NaLi3Be2S4 (Cm) was studied in DFT-HSE06, where its average distance between S and its 2 nearest neighbours equals 2.119 Å.